{"compound": "orthorhombic La3Ag2Zn2", "space_group": "Immm", "method": "DFT-r2SCAN", "reflectance at a wavelength of 450 nm [%]": 54, "reflectance at a wavelength of 550 nm [%]": 64, "reflectance at a wavelength of 633 nm [%]": 71, "reflectance at a wavelength of 650 nm [%]": 71}
{"compound": "monoclinic Sr5CrN5", "space_group": "C2/m", "method": "DFT-r2SCAN", "number of interstitial electrons per formula unit": 0.42}
{"compound": "tetragonal TmPaN2Se", "space_group": "I4mm", "method": "DFT-HSE06", "remark": "4f levels left out", "calculated smallest direct gap [eV]": 2.68, "calculated band gap including spin-orbit coupling [eV]": 2.29, "calculated spin-orbit-corrected direct band-gap energy [eV]": 2.36}
{"compound": "cubic Zr6In2N", "space_group": "Fm-3m", "method": "DFT-r2SCAN", "density ρ [g/cm^3]": 7.19}
{"compound": "monoclinic HfTaNb2C4", "space_group": "P2/m", "method": "DFT-r2SCAN", "dip position in the reflection spectrum [nm]": 470, "reflectance at the dip [%]": 31}
{"compound": "Fe2IrCu", "space_group": "P4/mmm", "method": "DFT-r2SCAN", "modulus of the Fe atomic spin moment with SO coupling [μ_B]": 3.19}
{"compound": "Ba2RhSn6", "space_group": "P-3m1", "method": "DFT-r2SCAN", "spectral extent of optical hyperbolicity [eV]": 0.00, "interband ε2 averaged over 800–2500 nm": 40}
{"compound": "orthorhombic MgNiMoO(PO4)2", "space_group": "Pnma", "method": "r2SCAN+U", "Ni atomic magnetic moment μ(Ni) [μ_B]": 1.71, "Mo atomic magnetic moment μ(Mo) [μ_B]": -1.01}
{"compound": "triclinic C15H18N2O2", "space_group": "P-1", "method": "r2SCAN+rVV10", "formation energy from the elements [eV atom⁻¹]": -0.20}
{"compound": "rhombohedral SrB2TeO6", "space_group": "R-3", "method": "r2SCAN shifted to the HSE06 gap", "E_onset (direct absorption, α = 1/μm) [eV]": 4.03, "calculated excess of the optical onset over the energy gap [eV]": 0.00, "E_onset (direct absorption, α = 10/μm) [eV]": 4.15, "absorption coefficient at 589 nm from direct transitions [per μm]": 0.00, "photovoltaic efficiency limit of a 0.5 μm film from direct optical transitions [%]": 0.0}
{"compound": "monoclinic MnPdAsO6", "space_group": "C2/c", "method": "r2SCAN+U", "electron effective mass m* [m_0]": 1.40}
{"compound": "orthorhombic calcium titanium oxide", "space_group": "Imma", "experimental value": "CaTiO3 (perovskite, Pnma): refractive index = 2.38 (at 589 nm, single value); CaTiO3 (perovskite, orthorhombic, Pnma): refractive index = 2.38 (at 589 nm)", "method": "r2SCAN shifted to the HSE06 gap", "RI at 589 nm (along a)": 2.30, "nb(589 nm)": 2.32, "RI at 589 nm (along c)": 2.31}
{"compound": "La12Ge6C", "space_group": "R-3", "method": "DFT-r2SCAN", "cell volume per atom [Å3/atom]": 30.9}
{"compound": "monoclinic Pb2Zn3(PO4)2(TeO3)2", "space_group": "P21/c", "method": "DFT-r2SCAN", "Pugh's ductility index (B/G)": 2.25, "longitudinal acoustic velocity [km/s]": 4.25, "vt [km/s]": 2.25, "Debye sound velocity vD [km/s]": 2.51, "Debye characteristic temperature [K]": 312, "glass limit of κ_lat [W m⁻¹ K⁻¹]": 0.85}
{"compound": "orthorhombic Ca4Au3Ge", "space_group": "Pmm2", "method": "DFT-r2SCAN", "shear modulus G [GPa]": 21.5, "Young modulus [GPa]": 56.6, "Poisson ratio": 0.32, "density ρ [g/cm^3]": 6.83, "bulk modulus (K) [GPa]": 50.8, "universal elastic anisotropy (AU)": 0.78}
{"compound": "CrRu6Al5", "space_group": "Cmmm", "method": "DFT-r2SCAN", "net magnetization [μB per atom]": 0.00}